- AlPt3Zr2 [R-3m]: MACE-MPA-0 (machine-learned potential) cell volume per atom 17 Å³ per atom
- Al4InSb3As2 [R3m], same cell size and shape as GaAl4Sb3As2: HSE computed smallest direct gap 1.250 eV
- Cu3AgCo [R3m]: GGA-PBEsol elastic stiffness coefficient c13 97.93 GPa, elastic stiffness coefficient c33 267.7 GPa, elastic stiffness coefficient c44 48.46 GPa, largest local spin magnetic moment μ_spin 1.673 μB, ν (Hill average) 0.335, longitudinal wave velocity of the polycrystalline aggregate 5.037 km s⁻¹
- BeZn2SSe2 [Imm2]: PBE0 computed E_g 3.9 eV